Computed values

1. Ca/Si co-substituted AlN in the layered hexagonal phase, kept flat, with cation-site fractions of 25% and 25%, respectively, no applied stress, one SQS realization with cell contents Al24Ca12Si12N48: r2SCAN+rVV10 (remark: not checked against measurements) unit-cell edge length a 3.409 Å, c-axis lattice constant 4.451 Å